Computed values

## Sr₃CaAu₄As₄ (#12)
PBEsol+D3(BJ) results
remark: doubtful: it includes the strain energy of another functional's geometry
formation energy: -0.94 eV per atom

## CaPbTi2O6 (Pmm2)
optB88-vdW results
remark: doubtful: it includes the strain energy of another functional's geometry
formation energy: -3.10 eV per atom

## W₂MoPt (#123)
DFT (r2SCAN) results
formation energy: -0.01 eV per atom

## Hf2NbAg (P4/mmm)
DFT (r2SCAN) results
formation energy: 0.01 eV per atom

## Zr2ZnSi (P4/mmm)
DFT (r2SCAN) results
formation energy: -0.39 eV per atom

## Cs4Cu3Ag (Pmm2)
DFT (r2SCAN) results
formation energy: 0.28 eV per atom

## Ba3In4O9 (R-3)
r2SCAN+rVV10 results
remark: doubtful: it includes the strain energy of another functional's geometry
formation energy: -2.34 eV per atom

## Ag2LaSi2 (P4/mmm)
PET-OMAD-S (machine-learned potential) results
formation energy: -0.48 eV per atom

## Sc₂GeTe₄ (#166)
HSE06+D3(BJ) results
formation energy: -0.36 eV per atom

## MnMoN₂ (#194)
SevenNet-0 (machine-learned potential) results
remark: not the ground state
formation energy: -0.37 eV per atom

## SrAu₂In₅ (#12)
mBEEF results
remark: doubtful: it includes the strain energy of another functional's geometry
formation energy: -0.47 eV per atom

## K₃Ag₃P₂ (#166)
r2SCAN+D4 results
formation energy: -0.37 eV per atom

## Sc₃P₂Se (#71)
OFR2 results
formation energy: -1.72 eV per atom

## ZrGe (#194)
SCAN results
formation energy: -0.67 eV per atom

## ZnHgTi₂O₆ (#146)
DFT (r2SCAN) results
formation energy: -2.36 eV per atom

## Ta2V2CN (Pm)
BLYP results
formation energy: -0.66 eV per atom

## Ca₃AgGa₂ (#123)
hybrid DFT (HSE06) results
formation energy: -0.37 eV per atom

## BaIrRhO₆ (#149)
MACE-MPA-0 (machine-learned potential) results
formation energy: -1.43 eV per atom

## Cu₃Ga (#139)
RPA@r2SCAN results
formation energy: -0.12 eV per atom

## VMn₂ (#12)
r2SCAN+rVV10 results
remark: doubtful
formation energy: -0.11 eV per atom

## A15 Ta₃Pt
hybrid DFT (HSE06) results
formation energy: -0.51 eV per atom

## BeHg₄Te₅ (#82)
MS1 results
formation energy: -0.27 eV per atom

## SrGa₂S₂Se₂ (#66)
DFT (LDA) results
remark: doubtful: it includes the strain energy of another functional's geometry
formation energy: -1.15 eV per atom

## AgSbS2 (Pnma)
rVV10 results
formation energy: -0.29 eV per atom
measured: AgSbS2 (phase not stated): formation enthalpy -103 kJ/mol (298 K, EMF)

## Li3AsO4 (I-42m)
r2SCAN+D3(BJ) results
remark: doubtful: it includes the strain energy of another functional's geometry
formation energy: -2.11 eV per atom
measured: Li3AsO4 (Pmn21): formation enthalpy -1702.4 kJ/mol (298 K)

## Cu₂ZnSnSe₂S₂ (#31)
PET-MAD-S 1.6+D3(BJ) (machine-learned potential) results
formation energy: -0.54 eV per atom

## La₆InSn₃ (#25)
DFT (PBEsol) results
formation energy: -0.64 eV per atom

## EuY₂O₄I (#123)
DFT (PBEsol) results
formation energy: -3.07 eV per atom

## Sc6YBiO12 (R-3)
TPSS results
remark: doubtful: it includes the strain energy of another functional's geometry
formation energy: -3.20 eV per atom

## Hf₂Zr₂CN₃ (#65)
DFT (PBEsol) results
formation energy: -1.72 eV per atom

## HfZr₃C (#221)
DFT (LDA) results
remark: doubtful: it includes the strain energy of another functional's geometry
formation energy: -0.23 eV per atom

## CdNiOS (#129)
DFT (PBEsol) results
formation energy: -0.52 eV per atom